First-principles data

orthorhombic InO4PSr [Pnma, No. 62] / hybrid DFT (HSE06) / calculated least direct gap: 4.09 eV
tetragonal CaGe2Pd2 [P4/nmm, No. 129] / DFT (r2SCAN) / volume: 18.8 Å³ per atom
tetragonal Ca2N4SiTh [I-42d, No. 122] / DFT (r2SCAN) / magnetic moment: 0.00 μB per atom
orthorhombic Ca2Cu3NaSb3 [Pnma, No. 62] / DFT (r2SCAN) / density: 5.58 g/cm³ / energy above competing phases: 32 meV/atom / cohesive energy: 3.33 eV/atom / states at Fermi level: 0.31 per eV per atom
monoclinic F5KLuNa [C2/m, No. 12] / DFT (r2SCAN) / electronic permittivity: 2.05
NaCuCO3 [P21/m] / r2SCAN+rVV10 / magnetic moment: 0.00 μB per atom
La3MgN [Pm-3m] / DFT (r2SCAN) / calculated band gap: 0.00 eV
orthorhombic Li2Rb2S4Ti [C222, No. 21] / hybrid DFT (HSE06) / calculated least direct gap: 3.54 eV / density: 2.57 g/cm³ / energy above competing phases: -20 meV/atom
cubic MgNSc3 [Pm-3m, No. 221] / r2SCAN+rVV10 / volume: 18.3 Å³ per atom
hexagonal scandium monotelluride [P6_3/mmc, No. 194] / DFT (r2SCAN) / width of the clear window above the lowest plasmon: 0.00 eV / width of the hyperbolic range of photon energy: 0.00 eV / chroma C*: 20 / lightness L*: 54 / redness a*: 20 / yellowness b*: 2
orthorhombic HIn2Na4 [Cmmm, No. 65] / r2SCAN+rVV10, from the optical spectrum / plasma energy of the free electrons: 3.18 eV
Na3Tl [I4/mmm] / DFT (PBEsol) / ratio of the highest to the lowest resistivity by direction: 1.47 / phonon-limited resistivity at 300 K along the best direction: 25.61 μΩ cm / resistivity at 300 K of a square wire 8 nm wide: 37.9 μΩ cm / Drude lifetime of the electrons at 300 K: 8.4 fs / plasma energy in PBEsol: 4.49 eV / phonon-limited resistivity at 77 K by Ziman's formula: 6.77 μΩ cm
monoclinic AsClSr2 [C2/c, No. 15] / DFT (r2SCAN) / density: 3.81 g/cm³ / energy above competing phases: -28 meV/atom
orthorhombic CaLiSb [Pnma, No. 62] / the Wannier-Mott model (on r2SCAN's masses and permittivity) / radius of the exciton by the Wannier-Mott model: 30.5 Å / binding energy of the exciton by the Wannier-Mott model: 0.026 eV
LaIr2 [Fd-3m] / DFT (PBEsol) / product of λ and the phonons' mean square energy: 36 meV² / logarithmic mean energy of the phonons that couple: 10.9 meV
rhombohedral AlF6Y [R-3, No. 148] / DFT (r2SCAN) / magnetic moment: 0.00 μB per atom